DFT results

Crystal, System, Method, Remark, Mean length of its In-O bonds to the surface before the kick [Å], Mean length of its In-F bonds to the surface before the kick [Å], Atoms-in-molecules (AIM) charge on the kicked In before the impulse [e], Mean partial charge from Bader analysis on the fluorine attached to it before momentum transfer [e], Mean partial charge from Bader analysis on the oxygen attached to it before momentum transfer [e]
"a-InGaZnO4, initially bare, with O swapped for 2 F at 7.7 nm⁻²", "recoil ejection of In from the surface, kick along the outward normal to the In atom, which has 2 In-O and 4 In-F bonds to the surface and lies 1.78 Å below the highest atom, 1.16 nm² cell at 0 K", r²SCAN, a learned potential made the glass, 2.14, 2.17, 2.09, -0.74, -1.25